crystal	symmetry	case	functional	remark	result	expt.
Ge₂ZrSnO₆	R3m	+1% biaxial strain in the (10-10) plane	DFT-PBEsol	doubtful	directional harmonic mean hole mass ⟨1/mh*⟩⁻¹ 2.011 m₀	-
WMoO₆	Cmm2	+3% uniaxial strain along [001], other dimensions held	DFT-PBE	doubtful	directional harmonic mean hole mass ⟨1/mh*⟩⁻¹ 1.690 m₀	-
Bi₂InGaO₆	P6̄m2	at 3 GPa	WC	-	directional harmonic mean hole mass ⟨1/mh*⟩⁻¹ 1.329 m₀	-
kyanite (Al₂SiO₅)	-	+1% uniaxial strain along [001]	DFT-PBE	-	directional harmonic mean hole mass ⟨1/mh*⟩⁻¹ 2.529 m₀; elastic strain energy 0.756 meV atom⁻¹; tension-positive uniaxial stress 2.806 GPa	-
rubidium cadmium fluoride (RbCdF₃)	Pm3̄m	on the lattice of CsCdF3	DFT-PBE	doubtful	directional harmonic mean hole mass ⟨1/mh*⟩⁻¹ 1.129 m₀	-
Y₃AlO₆	R3	-2.4% uniaxial strain along [11-20]	DFT-PBEsol	doubtful	directional harmonic mean hole mass ⟨1/mh*⟩⁻¹ 2.145 m₀	-
BaSrZr₂O₆	Amm2	-	DFT-PBE	doubtful	directional harmonic mean hole mass ⟨1/mh*⟩⁻¹ 1.303 m₀	-
gallium phosphide (GaP)	R3̄m	at 4 GPa	DFT-PBEsol	-	directional harmonic mean hole mass ⟨1/mh*⟩⁻¹ 0.227 m₀	GaP (F-43m) at ambient pressure: hole mass 0.5 m_e (298 K)